{"compound": "Mn3Zn2Al", "space_group": "P4/mmm", "system": "(110) slab, 7.8 Å film", "method": "MACE-MPA-0 (machine-learned potential)", "surface energy [J m⁻²]": 1.62}
{"compound": "CdBe4S3Se2", "space_group": "R3m", "system": "(11-20) slab, 5.4 Å film", "method": "r2SCAN+D4", "ionization potential (IP) [eV]": 6.38}